Calculated properties

PBEsol+SOC gives V2Cu3Zn (P4/mmm) a mean density of states in a window of roughly ±0.2 eV centred on EF of 0.890 states/eV per atom.